First-principles data

1. V2Mn3CoSi2 (No. 160), neutral vanadium vacancy (Vac_V) (next to 1 Co and 7 Mn), simulation box of 32 atoms: DFT (PBEsol) average DOS within approximately ±0.4 eV of the Fermi level 0.634 states/eV per atom, spin polarisation near the Fermi level -36.46 %, net spin magnetisation per cell 4.994 μB, largest local spin magnetic moment μ_spin 1.117 μB